Computed values

| crystal | symmetry | case | functional | remark | result |
|---|---|---|---|---|---|
| wurtzite-structure AlN containing 8.33 at.% beryllium and 8.33 at.% tin relative to total cations | - | stress-free, one quasi-random Al40Be4Sn4N48 cell | hybrid DFT (HSE06) | the same calculation in r2SCAN+rVV10 missed its lab check | ordinary component of the high-frequency dielectric tensor, E ⊥ c 4.36; ε∞ parallel to c 4.59 |
| the gas-phase reaction ZrCpMe3 → ZrCpMe2 + Me | - | - | a collision-limit estimate on r²SCAN-D4//PBE0-D3(BJ) | not checked against measurements | log10 of an upper bound on the high-pressure rate constant in s⁻¹ at 200 °C -13.1; log10 of an upper bound on the high-pressure rate constant in s⁻¹ at 300 °C -7.7; log10 of an upper bound on the high-pressure rate constant in s⁻¹ at 400 °C -4.0 |
| appearance of Br⁺ from gaseous SiFBr3 under electron impact (co-products: SiFBr2 + 2 e⁻) | - | - | r²SCAN-D4//ωB97X-D3(BJ) | not checked against measurements | thermochemical threshold at 0 K 15.65 eV |
| bulk solid LaF3 | P-3c1 | etch reaction LaF3(s) + 2 HCOOH(g) → LaF(HCOO)2(g) + 2 HF(g) | RPBE//r²SCAN+rVV10 | only r2SCAN+rVV10 has a lab check's verdict | overall reaction energy, normalised to the number of atoms removed 2.45 eV |
| cleavage of the AlBr2(CO)–Br bond in gas-phase AlBr3(CO) | - | - | B2GP-PLYP-D3(BJ)//ωB97X-D3(BJ) | not checked against measurements | BDE at 0 K 4.30 eV |
| tetragonal (P42/nmc) ZrO2 doped with 37.5 at.% Ti (cation basis) | - | stress-free, one quasi-random Zr20Ti12O64 cell | r²SCAN+rVV10 | not checked against measurements; the tetragonal cell is distorted, and is tetragonal only on average | orientationally averaged ε∞ 5.57 |
| the aqueous oxidation of the Si-H bond of SiH2(GeH3)-H (a cluster model of SiGe) by peracetic acid | - | 3 further explicit waters, etchant at 1 mol/L, multistep oxidation | ωB97M-V/SMD//B3LYP-D4 | this method missed its lab check; the change with temperature is unreliable | Gibbs free energy barrier at 80 °C (largest rise from the reactants or any preceding minimum) 146.9 kJ mol⁻¹; per-bond log10 TST rate (rate in s⁻¹) for 1 M etchant at T = 80 °C -8.9 |
| interstitial In in Si-rich a-SiN:H (13 at.% H) | - | Fermi level at mid-gap | PBEsol on r²SCAN geometries | not checked against measurements; the glass is a bond-switching model | energetically favoured charge state 1 e |
| *Ta(CH3)2 → *Ta(CH3) + *CH3 on the Si-terminated (10-12) facet of TaSi2 | - | - | harmonic transition-state theory on r²SCAN+rVV10//rev-vdW-DF2 | the same calculation in rev-vdW-DF2 missed its lab check on barriers | log10 of the rate constant of the forward reaction in s⁻¹ at 200 °C 9.6; log10 of the rate constant of the forward reaction in s⁻¹ at 300 °C 10.1; log10 of the rate constant of the forward reaction in s⁻¹ at 400 °C 10.5; log10 of the backward rate constant in site⁻¹ s⁻¹ at 300 °C and unit coverages 4.8 |
| Ru(0001) (clean surface) | - | tetrakis(dimethylamido)hafnium adsorbed on a full inhibitor layer of ethanol (bound by EtOH → C2H5O* + ½ H2; 5.7 per nm²), less one molecule per cell,, 1.57 nm² cell | r²SCAN+rVV10 | the inhibitors move aside, over an unknown barrier | d_min(H_molecule–Ru_surface) 2.58 Å; height of the precursor Hf atom above the topmost heavy atom of the undisturbed layer 2.0 Å; sum of the Bader net atomic charges over the adsorbed molecule 0.00 e |
| Si(100)-(2×1) slab fully Cl-capped at the dimers, one Cl per dimer atom | - | etch step (*Si)SiCl3 + Cl(g) → *Si• + SiCl4(g) (Cl• breaking the last Si-Si back bond; once the site has reacted with 2 Cl2), 1.18 nm² cell | rev-vdW-DF2//r²SCAN+rVV10 | not checked against measurements; includes the strain of a crowded layer; its electronic state is in doubt; without the halogen atom's spin-orbit coupling | reaction energy from the separated reactants to the adsorbed products, before desorption -4.58 eV |
| amorphous In-Zn oxide (In:Zn = 1:3) | - | Zn atom (bonded to 4 O; 3.83 Å from the defect) at an O vacancy (charge 0; the missing O was bonded to 1 In and 3 Zn; nearest metals Zn at 1.6 Å, Zn at 1.8 Å, In at 1.9 Å, Zn at 3.1 Å and Zn at 3.2 Å) | DFT (r2SCAN) | such values missed their lab check; a learned potential made the glass; it may ionize in a larger cell; the sign means little, as η is near 1 | nuclear quadrupole coupling constant C_Q of ⁶⁷Zn 26.4 MHz; EFG tensor asymmetry 0.95 |
| hydroxyl-covered monoclinic HfO2(-111) with OH densities of 2.3 nm⁻² (terminal) and 2.3 nm⁻² (bridging) | - | C atom (bonded to 2 H, C and Ga, and to Hf of the surface) of intact adsorbed GaEt3, coverage 0.76 per nm² | r²SCAN ΔSCF on r²SCAN+rVV10 geometries | its lab check passed, but had no case like this | BE(C 1s) relative to E_vac of the surface prior to adsorption (single-line experimental calibration) 288.29 eV |
| amorphous Si3N4 with NH2 and NH surface densities of 4.3 and 4.3 nm⁻² | - | etch step (*N)3Si(NH2) + HF(g) + H2O(g) → (*N)2SiF(NH2) + *NH + H2O(g) (HF breaking the Si-N back bond, with H2O as the proton's relay), at the Si that starts bonded to N at 1.72, N at 1.75, N at 1.77 and N at 1.77 Å, whose 1.77 Å bond breaks, 1.16 nm² cell | r²SCAN+rVV10 | one patch of a glass that a learned potential made; one site of one small amorphous model; the surface is metastable, as it has a lower form | theoretical band gap of the thin slab before the reaction step, including surface states 3.74 eV |
| 4H-SiC | - | carbon–silicon divacancy, on the quasi-cubic site of C and the quasi-cubic site of Si, net spin 1 μB at charge -1 and 0 μB at charge -2, in a metastable form at charge -2 | DFT (r2SCAN) | such energies were too low in their lab check | classical (Franck-Condon) emission energy for radiative electron capture at charge -1 0.32 eV; vertical photoionisation energy for electron release from charge state -2 0.87 eV; photon energy of vertical emission on hole capture at charge -2, if radiative 1.74 eV; vertical hole photoionization energy of the defect in charge state -1 2.29 eV |
| reaction 3/2 [RhCl(CO)2]2(g) + 11/2 SiH4(g) → Rh3Si4(s) + 3/2 SiCl2(g) + 6 CO(g) + 11 H2(g) | - | - | r²SCAN+rVV10//rev-vdW-DF2 | this method missed its lab check, putting depositions too far uphill | reaction energy (electronic) -0.51 eV; Gibbs reaction energy at 200 °C, all gases at 1 bar each -7.97 eV; Gibbs reaction energy at 300 °C, all gases at 1 bar each -9.36 eV; Gibbs reaction energy at 400 °C, all gases at 1 bar each -10.77 eV |
| sphalerite ZnTe | - | Ti interstitial | hybrid DFT (HSE06) | a lower state may be missing; a further charge may be stable; this method missed its lab check | upper limit of the stable charge-state range 2 e; lowest stable charge state 0.00 e |
| isolated Ni⁰–I⁰ atom pair | - | lowest electronic state found, classical scattering by the repulsive part of the potential, Ni striking I at rest, by laboratory energy | scalar-relativistic r²SCAN | not checked against measurements | nuclear stopping cross section at 146 eV 272 eV Å²; nuclear stopping cross section at 439 eV 528 eV Å²; nuclear stopping cross section at 1463 eV 978 eV Å²; nuclear stopping cross section at 4388 eV 1550 eV Å² |
| the gas-phase reaction Si3H8 → SiH3SiH2 + SiH3 | - | - | CCSD(T)//PBE0-D3(BJ) | not checked against measurements | reaction enthalpy at 298 K 311.1 kJ mol⁻¹ |
| a-Al2O3 (7.2 OH/nm²) | - | reaction Mo(CO)6 → Mo(CO)5* + CO at a full inhibitor layer of butylamine (bound by BuNH2 + OH* → C4H10N* + H2O; 3.6 per nm²), 1.11 nm² cell, gas at 10 Pa | transition-state theory on HSE06-D3(BJ)//r²SCAN+rVV10 | not checked against measurements; an unconfirmed saddle; one patch of a glass that a learned potential made; the separated products may be too high; the slab has a lower form; with estimated vibrations | log10 of the site-normalised net rate (s⁻¹) at 150 °C, parallel reactions not considered -12.0; log10 of the site-normalised net rate (s⁻¹) at 250 °C, parallel reactions not considered -10.0; log10 of the site-normalised net rate (s⁻¹) at 350 °C, parallel reactions not considered -8.5 |
| MoP | #187 | freestanding 1.75-nm-thick (0001)-oriented thin film, 11 atomic layers, both faces Mo-terminated, 300 K, current along [1-100] | PBEsol on rescaled r²SCAN geometries | not checked against measurements | G_ball/W 14.2 G₀/nm; ballistic Landauer conductance per cross-sectional area G/A 0.633 ×10¹⁵ S/m²; ratio of ballistic conductance per cross-sectional area to that of the bulk 1.02; relative conductivity σ/σ_bulk (constant-τ approximation, same τ for both) 0.632 |
| bare Mo(110) | - | Cl atom (bonded to Al) of intact adsorbed AlCl3, coverage 0.89 per nm² | RPBE ΔSCF on r²SCAN+rVV10 geometries | not checked against measurements; at best metastable, as a reacted form is lower; a charge-transfer final state, so the main line may lie higher | Cl 2p3/2 CLS vs. Al-bonded Cl in gas-phase AlCl3 (WF of the adsorbate-free surface added) -3.20 eV |
| SiClI adsorbate on the Ni/Si-terminated NiSi(111) facet | - | - | rev-vdW-DF2 | the surface itself rearranges; a bond is so stretched that an adsorbate may be little more than its pieces; some starts fell apart, so it may be short-lived | net Bader charge of the adsorbate -0.32 e; change in work function due to adsorption of one adsorbate per 1.16 nm² 0.10 eV; highest harmonic vibrational frequency of the adsorbate 503 cm-1 |
| adsorbate-free Co(0001) surface | - | ordered monolayer of the alcohol C4H10O (R-OH → RO* + ½ H2, R = butyl) | rev-vdW-DF2 | not checked against measurements; a small difference, which magnifies errors | ΔE per added molecule (3.81 → 4.76 molecules/nm², ΔE < 0 favorable) -0.6 eV; ΔE per added molecule (4.76 → 5.44 molecules/nm², ΔE < 0 favorable) -0.4 eV |
| low-density a-InGaZnO4 model with ρ = 5.53 g·cm⁻³ | - | O atom (bonded to 2 In, 1 Ga and 1 Zn at 1.84 to 2.65 Å), defect-free, quenched sample 6 | LAK on r²SCAN geometries | such values missed their lab check; a learned potential made the glass | ¹⁷O C_Q 1.83 MHz |
| the reaction CH2NH* → CH2* + NH* on Si-terminated Mo3Si(110) | - | - | r²SCAN+rVV10//rev-vdW-DF2 | not checked against measurements | energy change of the surface reaction, each species adsorbed on its own -0.21 eV |
| bare bixbyite In2O3(111) | - | ligand transfer O* + BBr3 → O-BBr2* + Br*, which hands Br to a top In atom (originally bonded to 5 O), 1.78 nm² cell | RPBE//r²SCAN+rVV10 | not checked against measurements; the ligand ends on another atom | ΔE from the separated reactants to the product -0.73 eV; energy change of reaction from isolated reactants to product, best site found -1.96 eV |
| Ge-H cleavage reaction between the HF2⁻ anion and SiGe in aqueous media (cluster model: Ge(SiH3)2(OH)-H) | - | 3 further explicit waters, etchant at 1 mol/L, direct path with no adduct | ωB97M-V/C-PCM//B3LYP-D4 | this method missed its lab check; ωB97M-V's barriers for Ge and SiGe are far above those from measured etch rates | Gibbs free energy barrier at 25 °C (largest rise from the reactants or any preceding minimum) 110.7 kJ mol⁻¹; per-bond log10 TST rate (rate in s⁻¹) for 1 M etchant at T = 25 °C -6.6 |
| Mo substituting for Ni at the Σ3 (112)[1-10] symmetric tilt grain boundary in NiAl with the CsCl structure | - | one solute atom per 0.80 nm² | DFT (r2SCAN) | not checked against measurements | ΔW_sep per solute atom (Rice-Wang), solute at the most stable site of either fracture surface, negative for embrittlement 0.10 eV; ΔW_sep (solute at its lowest-energy fracture-surface site) 0.02 J/m²; E(solute at its most stable site on either fracture surface) − E(solute substituted in bulk NiAl) -0.33 eV |
| Ni2B | #140 | - | TASK | not checked against measurements | G/A (ballistic) across (001) 1.10 ×10¹⁵ S/m²; G/A (ballistic) across (100) 0.824 ×10¹⁵ S/m²; G/A (ballistic) across (110) 0.886 ×10¹⁵ S/m²; G/A (ballistic) across (101) 1.04 ×10¹⁵ S/m²; G/A (ballistic) across (111) 1.02 ×10¹⁵ S/m²; direction-averaged specific Sharvin conductance 0.973 ×10¹⁵ S/m² |
| Ti in place of one Si atom 3.1 Å below the Si-terminated PtSi(011) surface | - | axes b < a < c | rev-vdW-DF2 | - | Ti z-coordinate relative to the top atoms of the clean slab (positive towards vacuum) -2.86 Å; off-site displacement of Ti 0.28 Å; closest titanium–platinum contact distance 2.45 Å; closest titanium–silicon contact distance 2.94 Å; partial charge on Ti from Bader analysis 1.50 e; largest host-lattice atomic displacement u_max 0.36 Å |
| gas-phase dissociation Si(O)MeF⁺ → SiMeF + O⁺ | - | - | ωB97M-V//ωB97X-D3(BJ) | not checked against measurements | dissociation energy (T = 0 K) 9.50 eV |